Computed values

formula  symmetry  system  functional  remark  result  measured
orthorhombic Ba2PrGaSe5  Cmc2_1, #36  -  r2SCAN+rVV10  -  volume 30.0 Å3/atom  -
orthorhombic CdInSbTe  Pmn2_1, #31  -  HSE06  -  calculated Eg (direct) 0.78 eV  -
monoclinic Dy2(CN2)3  C2/m, #12  -  BSE on r2SCAN  -  N K-edge linear dichroism 4.62 Mb; BSE depth of the lowest-energy N K-edge XAS peak below the CBM 0.8 eV  -
TlZnGaO4  R3m  (10-11) surface  r2SCAN  may be polar  specific surface energy 0.87 J m-2  -
tetragonal PdInSn2(112) surface  P4/mmm, #123  -  r2SCAN+rVV10  perhaps lowered by a distortion  specific surface energy 0.13 J m-2  -
monoclinic CaPbGeO5  C2/c, #15  -  r2SCAN  -  heat of formation -1.94 eV atom⁻¹  -
orthorhombic GdY3V4O16  C222, #21  -  r2SCAN+U  -  bulk elastic modulus 138 GPa  -
monoclinic perovskite bismuth manganese trioxide  C2/c, #15  -  r2SCAN+U  -  volume 12.5 Å3/atom  -
tetragonal Rb2BaBr4  I-42d, #122  -  a thermal average over PBEsol's bands (fitted to HSE06's, with spin-orbit coupling)  -  conductivity effective mass of holes from the HSE06 band structure 3.783 m_e  -
KNdO2  R-3m  -  r2SCANh  -  volumetric mass density 5.06 g cm⁻³; energy relative to competing phases -124 meV/atom  density = 5.16 g/cm³ (α-NaFeO2 type, X-ray density)
tetragonal ZnBeTe2  P-4m2, #115  -  HSEsol  -  εs 9.0  -
orthorhombic La3WO7  Pnma, #62  -  HSE06  -  calculated Eg (direct) 1.66 eV; calculated fundamental gap including spin–orbit effects 1.41 eV; volumetric mass density 7.20 g cm⁻³; energy relative to competing phases 37 meV/atom  -